| Formula | Symmetry | Method | Volume [Å³ per atom] |
|---|---|---|---|
| ordered TiGe0.5Si1.5 | No. 20 | r2SCAN meta-GGA | 14.4 |
| VScCoS4 | No. 12 | r²SCAN+rVV10 | 17.8 |